Calculated properties

amorphous InGaZnO4 (cooled at 270 K/ps), Ga atom (bonded to 5 O at 1.87 to 2.04 Å), defect-free, quenched sample 4 | r²SCAN with semicore states (remark: such values missed their lab check; a learned potential made the glass; the sign means little, as η is near 1) | ⁷¹Ga quadrupole coupling C_Q (eQV_zz/h) 11.2 MHz